{"formula": "MoReTe8W2", "sg": "No. 6", "case": "pressurized to 4 GPa", "xc": "PBE+D3(BJ)", "longest Re bond length in the first coordination shell [angstrom]": 2.875, "(V − V0)/V0 [%]": -6.796}
{"formula": "Re4S5Se3", "sg": "No. 6", "case": "(001) in-plane biaxial strain of -3%", "xc": "PBE+D3(BJ)", "longest Re bond length in the first coordination shell [angstrom]": 2.961, "out-of-plane strain normal to (001) [%]": 2.205}
{"formula": "O9ReW2", "sg": "No. 65", "case": "[100] axis strained uniaxially by -0.75%", "xc": "PBE", "longest Re bond length in the first coordination shell [angstrom]": 1.910, "avg. transverse strain εT [%]": 0.258}
{"formula": "BRe3", "sg": "No. 63", "case": "(001) in-plane biaxial strain of -1.5%", "xc": "r2SCAN", "longest Re bond length in the first coordination shell [angstrom]": 2.220, "out-of-plane strain normal to (001) [%]": 1.664}
{"formula": "MoReTe4", "sg": "No. 8", "case": "[010] axis strained uniaxially by -1%", "xc": "PBE+D3(BJ)", "longest Re bond length in the first coordination shell [angstrom]": 3.355, "avg. transverse strain εT [%]": 0.380}
{"formula": "MoO5Re", "sg": "No. 9", "case": "pressurized to 2 GPa", "xc": "PBE", "longest Re bond length in the first coordination shell [angstrom]": 2.058, "(V − V0)/V0 [%]": -1.311}
{"formula": "WRe3B8", "sg": "Imm2", "case": "-1.2% biaxial strain in the (001) plane", "xc": "PBEsol", "longest Re bond length in the first coordination shell [angstrom]": 2.269, "out-of-plane strain normal to (001) [%]": 0.628}
{"formula": "MoReS2Te2", "sg": "No. 44", "case": "(010) in-plane biaxial strain of +2%", "xc": "r2SCAN", "longest Re bond length in the first coordination shell [angstrom]": 2.351, "out-of-plane strain normal to (010) [%]": -1.834}
{"formula": "ScTaV2Re2", "sg": "Imm2", "case": "at 8 GPa", "xc": "PBEsol", "longest Re bond length in the first coordination shell [angstrom]": 2.554, "(V − V0)/V0 [%]": -3.218}
{"formula": "NbReV2Zr2", "sg": "No. 12", "case": "(010) in-plane biaxial strain of +3%", "xc": "PBEsol", "longest Re bond length in the first coordination shell [angstrom]": 2.706, "out-of-plane strain normal to (010) [%]": -3.655}
{"formula": "Mo2ReS8W", "sg": "No. 25", "case": "[100] axis strained uniaxially by +3%", "xc": "r²SCAN+D3(BJ)", "longest Re bond length in the first coordination shell [angstrom]": 2.397, "avg. transverse strain εT [%]": -0.714}
{"formula": "Mo3ReS5Se3", "sg": "No. 6", "case": "[010] axis strained uniaxially by +1%", "xc": "PBE+D3(BJ)", "longest Re bond length in the first coordination shell [angstrom]": 2.505, "avg. transverse strain εT [%]": -0.231}
{"formula": "Al6Re", "sg": "No. 63", "case": "[100] axis strained uniaxially by +0.8%", "xc": "PBE", "longest Re bond length in the first coordination shell [angstrom]": 2.689}
{"formula": "Mo3ReS8", "sg": "No. 44", "xc": "PBE+D3(BJ)", "longest Re bond length in the first coordination shell [angstrom]": 2.404}
{"formula": "Co5Re3", "sg": "No. 25", "case": "(010) in-plane biaxial strain of +1.2%", "xc": "PBEsol", "longest Re bond length in the first coordination shell [angstrom]": 2.820, "out-of-plane strain normal to (010) [%]": -0.843}
{"formula": "Mo2ReS8Ti", "sg": "No. 25", "case": "(010) in-plane biaxial strain of +0.5%", "xc": "PBE+D3(BJ)", "longest Re bond length in the first coordination shell [angstrom]": 2.393, "out-of-plane strain normal to (010) [%]": -0.053}